Crystal, Symmetry, Theory, Result
TlMnF4, C2/c, r2SCAN+U shifted to the HSE06 gap, long-wavelength refractive index 1.76; high-frequency relative permittivity 3.11; 589 nm refractive index 1.81; birefringence Δn at long wavelengths 0.022; 589 nm birefringence 0.040; Abbe coefficient 22
Ba₂SiP₂, "P2₁/c, monoclinic", r2SCAN+rVV10 shifted to the HSE06 gap, long-wavelength refractive index 3.05; high-frequency relative permittivity 9.29; 589 nm refractive index 3.23; birefringence Δn at long wavelengths 0.379; 589 nm birefringence 1.487; optical absorption edge at 1 μm⁻¹ (direct transitions only) 1.17 eV
NaAcO₂, "I4₁/amd, tetragonal", r2SCAN shifted to the HSE06 gap, long-wavelength refractive index 1.84; high-frequency relative permittivity 3.37; 589 nm refractive index 1.87; birefringence Δn at long wavelengths 0.037; 589 nm birefringence 0.044; Abbe coefficient 32
VN₃S₂Cl₂, "P1̄, triclinic", r2SCAN+rVV10 shifted to the HSE06 gap, long-wavelength refractive index 2.43; high-frequency relative permittivity 5.89; 589 nm refractive index 2.48; birefringence Δn at long wavelengths 0.610; 589 nm birefringence 1.165; optical absorption edge at 1 μm⁻¹ (direct transitions only) 1.71 eV
PaV3O6, R3, r2SCAN+U shifted to the HSE06 gap, long-wavelength refractive index 2.59; high-frequency relative permittivity 6.70; 589 nm refractive index 2.43; birefringence Δn at long wavelengths 0.390; 589 nm birefringence 0.658; optical absorption edge at 1 μm⁻¹ (direct transitions only) 1.58 eV
Sr₂AcBiO₆, "P2₁/c, monoclinic", r2SCAN shifted to the HSE06 gap, long-wavelength refractive index 1.99; high-frequency relative permittivity 3.95; 589 nm refractive index 2.05; birefringence Δn at long wavelengths 0.030; 589 nm birefringence 0.034; Abbe coefficient 22
Rb₂SnTe₅, "I4/mcm, tetragonal", r2SCAN+rVV10 shifted to the HSE06 gap, long-wavelength refractive index 3.53; high-frequency relative permittivity 12.4; 589 nm refractive index 2.81; birefringence Δn at long wavelengths 1.044; 589 nm birefringence 0.642; optical absorption edge at 1 μm⁻¹ (direct transitions only) 1.29 eV
K₃Ca₂H₇, "I4/mmm, tetragonal", r2SCAN shifted to the HSE06 gap, long-wavelength refractive index 1.63; high-frequency relative permittivity 2.67; 589 nm refractive index 1.68; birefringence Δn at long wavelengths 0.009; 589 nm birefringence 0.012; Abbe coefficient 20
SrHfS3, R3c, r2SCAN shifted to the HSE06 gap, long-wavelength refractive index 2.64; high-frequency relative permittivity 6.96; 589 nm refractive index 2.98; birefringence Δn at long wavelengths 0.011; 589 nm birefringence 0.048; optical absorption edge at 1 μm⁻¹ (direct transitions only) 2.38 eV
double perovskite NiMnSc₂O₆, -, r2SCAN+U shifted to the HSE06 gap, long-wavelength refractive index 2.34; high-frequency relative permittivity 5.47; 589 nm refractive index 2.46; birefringence Δn at long wavelengths 0.075; 589 nm birefringence 0.089; Abbe coefficient 13
NdZnAsO, "P4/nmm, tetragonal", r2SCAN shifted to the HSE06 gap, long-wavelength refractive index 2.95; high-frequency relative permittivity 8.69; 589 nm refractive index 3.26; birefringence Δn at long wavelengths 0.191; 589 nm birefringence 0.301; optical absorption edge at 1 μm⁻¹ (direct transitions only) 2.83 eV
KAg2PSe3S, Cm, r2SCAN+rVV10 shifted to the HSE06 gap, long-wavelength refractive index 2.49; high-frequency relative permittivity 6.19; 589 nm refractive index 2.70; birefringence Δn at long wavelengths 0.208; 589 nm birefringence 0.254; optical absorption edge at 1 μm⁻¹ (direct transitions only) 2.66 eV
Na₂MgMnO₄, "P2/m, monoclinic", r2SCAN+U shifted to the HSE06 gap, long-wavelength refractive index 2.01; high-frequency relative permittivity 4.02; 589 nm refractive index 2.09; birefringence Δn at long wavelengths 0.205; 589 nm birefringence 0.240; Abbe coefficient 16
Fr₂RbAmCl₆, "Fm3̄m, cubic", r2SCAN+rVV10 shifted to the HSE06 gap, long-wavelength refractive index 1.59; high-frequency relative permittivity 2.53; 589 nm refractive index 1.61; Abbe coefficient 48; optical absorption edge at 1 μm⁻¹ (direct transitions only) 3.20 eV; calculated absorption edge offset above Eg 0.09 eV
CsMgTiI₆, "C2, monoclinic", r2SCAN+U+rVV10 shifted to the HSE06 gap, long-wavelength refractive index 1.94; high-frequency relative permittivity 3.75; 589 nm refractive index 2.04; birefringence Δn at long wavelengths 0.042; 589 nm birefringence 0.066; optical absorption edge at 1 μm⁻¹ (direct transitions only) 2.71 eV
Ag₂PdF₈, "P2₁/c, monoclinic", r2SCAN shifted to the HSE06 gap, long-wavelength refractive index 2.10; high-frequency relative permittivity 4.39; 589 nm refractive index 2.34; birefringence Δn at long wavelengths 0.278; 589 nm birefringence 0.324; optical absorption edge at 1 μm⁻¹ (direct transitions only) 2.41 eV
RbAlThS₄, "P2₁/m, monoclinic", r2SCAN+rVV10 shifted to the HSE06 gap, long-wavelength refractive index 2.22; high-frequency relative permittivity 4.93; 589 nm refractive index 2.32; birefringence Δn at long wavelengths 0.092; 589 nm birefringence 0.115; Abbe coefficient 16
Pb₅ZnGa₆S₁₅, "Ama2, orthorhombic", r2SCAN shifted to the HSE06 gap, long-wavelength refractive index 2.62; high-frequency relative permittivity 6.86; 589 nm refractive index 2.82; birefringence Δn at long wavelengths 0.057; 589 nm birefringence 0.084; Abbe coefficient 10
Nb2Te3O11, P21212, r2SCAN shifted to the HSE06 gap, long-wavelength refractive index 2.09; high-frequency relative permittivity 4.37; 589 nm refractive index 2.16; birefringence Δn at long wavelengths 0.077; 589 nm birefringence 0.088; Abbe coefficient 23
Ag₂WO₄, "Pnnm, orthorhombic", r2SCAN shifted to the HSE06 gap, long-wavelength refractive index 2.28; high-frequency relative permittivity 5.21; 589 nm refractive index 2.38; birefringence Δn at long wavelengths 0.134; 589 nm birefringence 0.165; Abbe coefficient 17
C₁₂H₁₁N₃OS, "P1̄, triclinic", r2SCAN+rVV10 shifted to the HSE06 gap, long-wavelength refractive index 1.95; high-frequency relative permittivity 3.81; 589 nm refractive index 2.11; birefringence Δn at long wavelengths 0.640; 589 nm birefringence 0.902; optical absorption edge at 1 μm⁻¹ (direct transitions only) 2.97 eV
La₂ZnPdO₆, "R3̄, rhombohedral", r2SCAN shifted to the HSE06 gap, long-wavelength refractive index 2.46; high-frequency relative permittivity 6.07; 589 nm refractive index 2.62; birefringence Δn at long wavelengths 0.076; 589 nm birefringence 0.085; Abbe coefficient 11
RaIn₂Po₄, "I422, tetragonal", r2SCAN+rVV10 shifted to the HSE06 gap, long-wavelength refractive index 3.08; high-frequency relative permittivity 9.51; 589 nm refractive index 4.45; birefringence Δn at long wavelengths 0.387; 589 nm birefringence 0.700; optical absorption edge at 1 μm⁻¹ (direct transitions only) 1.70 eV
Na₄Be₃O₅, "C2/c, monoclinic", r2SCAN shifted to the HSE06 gap, long-wavelength refractive index 1.56; high-frequency relative permittivity 2.42; 589 nm refractive index 1.57; birefringence Δn at long wavelengths 0.009; 589 nm birefringence 0.010; Abbe coefficient 47